Computed values

Calculations on NiLa2P2 [I4/mmm] (-1.5% biaxial strain in the (100) plane) with HSE06 yield a lowest Γ-point phonon frequency excluding acoustic modes (imaginary reported as negative) of 62.78 cm^-1.

With EAM (force field), we obtain for Ag5Ni [Cmmm] (+0.75% biaxial strain in the (001) plane) a lowest Γ-point phonon frequency excluding acoustic modes (imaginary reported as negative) of 91.29 cm^-1.